DFT results

* Ti(OMe)4 adsorbed on bare α-Al2O3(0001), adsorbed as the whole molecule, 0.73 per square nanometre: r2SCAN+rVV10 shortest bond from adsorbate Ti to surface O 2.16 Å, shortest bond from adsorbate O to surface Al 1.80 Å, largest change in Ti-O bond length on adsorption 0.247 Å, largest change in C-O bond length on adsorption 0.033 Å
* Ti(OMe)4 adsorbed on amorphous SiO2 with 4.1 OH per nm², adsorbed as the whole molecule, 0.69 per square nanometre: r2SCAN+rVV10 (remark: one small patch, and a learned potential made the glass; the surface is metastable, as it has a lower form) shortest bond from adsorbate Ti to surface O 2.02 Å, shortest bond from adsorbate O to surface Si 1.71 Å, largest change in Ti-O bond length on adsorption 0.315 Å, largest change in C-O bond length on adsorption 0.038 Å
* TiBr4 on O-precovered Ir(111) (quarter monolayer, fcc hollows, 2×2 periodicity), adsorbed as the whole molecule, 0.98 per square nanometre: rev-vdW-DF2 (remark: at best metastable, as a reacted form is lower in r2SCAN+rVV10; a bond of the surface opens) shortest bond from adsorbate Ti to surface O 1.72 Å
* TiCl4 adsorbed on Ru(0001), with a quarter layer of O in hcp hollows (2×2), coverage 0.99 per nm², intact: rev-vdW-DF2 (remark: partly dissociated, with a bond stretched by over 18%; at best metastable, as a reacted form is lower in r2SCAN+rVV10; a bond of the surface opens) shortest bond from adsorbate Ti to surface O 1.72 Å
* TiCl4 on TiN(111) with θ(O) = 1 ML in the next N lattice positions and θ(H) = 1/3 ML on top of the O, adsorbed as the whole molecule, 1.08 per square nanometre: r2SCAN+rVV10 (remark: an idealized termination) shortest bond from adsorbate Ti to surface O 1.90 Å, shortest hydrogen bond (O-H···Cl, from the surface's H to the acceptor) 1.99 Å, largest change in Ti-Cl bond length on adsorption 0.149 Å
* TiCl4 over Mo(110) half covered by a (2×1) O adlayer in threefold hollows, adsorbed as the whole molecule, 0.89 per square nanometre: vdW-DF2 (remark: partly dissociated, with a bond stretched by over 18%; at best metastable, as a reacted form is lower in r2SCAN+rVV10) shortest bond from adsorbate Ti to surface O 2.10 Å
* TiBr4 on the 2×1 Si(100) surface, each dimer half OH- and half H-terminated, with the OH ends all on one side of the row, adsorbed as the whole molecule, 0.85 per square nanometre: r2SCAN+rVV10 shortest bond from adsorbate Ti to surface O 2.17 Å, shortest hydrogen bond (O-H···Br, from the surface's H to the acceptor) 2.61 Å, largest change in Br-Ti bond length on adsorption 0.079 Å
* Ti(OiPr)4 adsorbed on hydroxylated monoclinic HfO2(-111), with 2.3 terminal OH and 2.3 bridging OH per nm², adsorbed as the whole molecule, 0.57 per square nanometre: r2SCAN+rVV10 shortest bond from adsorbate Ti to surface O 2.13 Å, shortest bond from adsorbate O to surface Hf 2.14 Å, largest change in Ti-O bond length on adsorption 0.217 Å, largest change in C-O bond length on adsorption 0.040 Å